First-principles data

W on Ga's site with added H near the interface of amorphous Al2O3 on amorphous InGa3Zn2O8, 0.6 Å into the amorphous InGa3Zn2O8 from interface 1
functional: HISS
remark: one site in one model; includes a wider rearrangement of the stack; an unsure charge correction; the passivant doesn't stay bonded at the defect; its depth differs with its charge; not checked against measurements
ΔE_pass relative to H2 molecules, EF at mid-gap of a-InGa3Zn2O8 (negative = exothermic): -2.01 eV

amorphous oxide with a metal composition of In:Ga:Zn = 10:1:1, In atom (bonded to 6 O; 3.44 Å from the defect) at an O vacancy holding one H (charge -1; as H on metal; the missing O was bonded to 3 In and 1 Zn; nearest metals In at 2.1 Å, In at 2.1 Å, Zn at 2.2 Å, In at 2.6 Å and Zn at 3.7 Å)
functional: r2SCAN
remark: not checked against measurements; a learned potential made the glass; it may ionize in a larger cell; metals trap two of the electrons, and in HSE06 such forms are almost never as stable as charge +1; without the cell's charged background, about 0.2 eV higher per unit of positive charge; with the core hole its sign may differ
ΔEB(In 1s, initial state) with respect to the pristine-film In average: -0.16 eV
initial-state chemical shift of the In 1s XPS binding energy from the same atom's defect-free value: -0.34 eV

Si–Si bond scission by OH⁻ in water for the silicon model cluster Si(SiH3)(OH)2–SiH3, 1 further explicit water, etchant at 1 mol/L, associative path
functional: DLPNO-CCSD(T)/CBS//B3LYP-D4 plus ωB97M-V/SMD solvation
remark: this method missed its lab check; with so few waters the barrier may be far off
Gibbs free energy barrier at 25 °C (largest rise from the reactants or any preceding minimum): 50.1 kJ/mol
log10 of the Eyring rate constant per bond (s⁻¹) at 25 °C and 1 M etchant: 4.0

α-cristobalite SiO2 (101) with silanol number αOH = 4.9 nm⁻² (single silanols), C atom (in C8H21N2Sn; bonded to 3 H and N; one of 4 alike) of the adsorbed product of the step O-H* + Sn(tBu)(NMe2)3 → O-Sn(tBu)(NMe2)2* + HNMe2, coverage 0.61 per nm²
functional: PBEsol ΔSCF on r2SCAN+rVV10 geometries
remark: not checked against measurements; the product may have lower forms
core-level C 1s binding-energy shift (relative to C bonded to 3 H and N in gaseous Sn(tBu)(NMe2)3): 0.48 eV